* Tl3Cu3Ta2S8 (C2), Ti_Ta center: HSE06 (remark: further charges may be stable) (−/0) charge transition level above the VBM 0.14 eV, (−/0) charge transition level below the CBM 2.48 eV
* Ni3Pt (I4/mmm), (001)-oriented surface, terminated by NiPt over 2 Ni and, on the other side, terminated by 2 Ni over NiPt: r2SCAN mean E_surf 2.39 J m-2, azimuthally averaged mean surface stress (tensile > 0) 2.3 N/m
* ordered inverse spinel Zn2TiO4, N_O center, 8d site (0.02, 0.26, 0.25), growth conditions most favorable to the defect: r2SCAN with HSE06 band edges ΔH_f (E_F = E_VBM + E_g/2) 2.09 eV
* Ca3Al2N4 (C2/c), (100) surface, ending in half a plane of Ca over CaN, from the bulk band edges: r2SCAN ionization potential (IP) 2.15 eV
* Na4CdU3N8 (R-3m), Vac_N center, Wyck. 18h, x/a = 0.15, y/b = 0.85, z/c = 0.1, μ_i fixed by equilibrium with the decomposition phases: r2SCAN with HSE06 band edges ΔH_f (E_F = E_VBM + E_g/2) 1.58 eV
* SrSnV2O8 (C2/c), Sn vacancy: r2SCAN with HSE06 band edges (remark: further charges may be stable) unpaired-spin count for q = -4 0.00
* Ag2VO2(AsO4) (P-1), Va_Ag^{0} center, Wyckoff 2i, x = 0.11, y = 0.39, z = 0.21, silver-rich growth: r2SCAN defect formation enthalpy ΔH_f 1.13 eV
* ordered ZrSe0.5S1.5 (C2/m): r2SCAN+rVV10 electron affinity E_EA of the free-standing monolayer 5.22 eV, layer thickness d (between outermost atomic centres) 3.30 Å, layer strain upon isolation from the bulk 0.0 %, bulk layer spacing d 6.11 Å, d_min (interlayer, atom to atom) 3.72 Å
* La5O2NS4 (C2/m), (201)-oriented surface, terminated by S over O: r2SCAN energy of occupied surface states above the valence band maximum 0.57 eV, average surface stress (f_xx + f_yy)/2 (positive in tension) -0.1 N/m
* BaCu2SnS4 (P3121), Cu on Sn's site: HSE06 (remark: further charges may be stable) (−/+) charge transition level above the VBM 0.38 eV, (−/+) charge transition level below the CBM 1.22 eV, (2−/−) charge transition level above the VBM 0.71 eV, (2−/−) charge transition level below the CBM 0.89 eV
* TiV3O8 (Cm): r2SCAN V–O nearest-neighbor distance 1.66 Å, Ti–O nearest-neighbor distance 1.77 Å
* Sr4NiO6 (R-3c), (01-12)-oriented surface, terminated by a half-occupied layer of Sr over O: r2SCAN+U depth of empty surface states below the conduction band minimum 0.27 eV, average surface stress (f_xx + f_yy)/2 (positive in tension) 1.2 N/m
* Mg2NF (I41/amd), Li on Mg's site: r2SCAN with HSE06 band edges (remark: further charges may be stable) unpaired-spin count for q = 0 1, unpaired-spin count for q = -1 0.00
* CaWO4 (P2/c), (11-1)-oriented surface, terminated by O over O and O, from the bulk band edges: HSE06 EA 3.55 eV
* BiRhGeO6 (P-31c), (10-10)-oriented surface, terminated by Ge (out of RhGe) over a half-occupied layer of O, a half-occupied layer of O, Rh (out of RhGe) and Bi2O4: r2SCAN E_surf 0.96 J m-2
* Zr8ON2 (C2/m), (110)-oriented surface, terminated by a half-occupied layer of O over Zr: r2SCAN average surface stress (f_xx + f_yy)/2 (positive in tension) 2.4 N/m